Computed values

r2SCAN+rVV10 run on amorphous Hf57Al43 oxynitride with 22% N (remark: a learned potential made the glass; this method failed its lab check; its conductivities tend to be low) finished: κ_AF(100 K) = 0.365 W m⁻¹ K⁻¹, κ_AF(150 K) = 0.530 W m⁻¹ K⁻¹, κ_AF(200 K) = 0.664 W m⁻¹ K⁻¹, κ_AF(250 K) = 0.765 W m⁻¹ K⁻¹, κ_AF(400 K) = 0.938 W m⁻¹ K⁻¹, κ_AF(500 K) = 0.994 W m⁻¹ K⁻¹
r2SCAN+rVV10 run on amorphous silicon yttrium boron oxide (Si0.4Y0.32B0.28O1.7) (remark: a learned potential made the glass) finished: gravimetric density = 3.294 g/cc, elastic modulus = 75.540 GPa, mean cation coordination number = 4.545, mean bond length ⟨d⟩ = 1.893 Å, formation energy per atom (E_form) = -3.137 eV per atom
HSE06 run on amorphous Al2O3, carbon interstitial defect (C_i), mean of the individual site values (remark: this method failed its lab check; a learned potential made the glass) finished: (3+/2+) level relative to the valence band maximum = 0.48 eV, (3+/2+) level's depth below the conduction band minimum = 4.99 eV, (2+/+) level relative to the valence band maximum = 3.60 eV, (2+/+) level's depth below the conduction band minimum = 1.86 eV, (+/0) level relative to the valence band maximum = 3.06 eV, (+/0) level's depth below the conduction band minimum = 2.40 eV
r2SCAN+rVV10 run on amorphous B78H22 at 1.967 g/cm³ (remark: a learned potential made the glass; the alloy has partly unmixed; this method failed its lab check; its conductivities tend to be low) finished: AF thermal conductivity at 300 K = 1.03 W m⁻¹ K⁻¹, α(300 K) = 0.427 mm²/s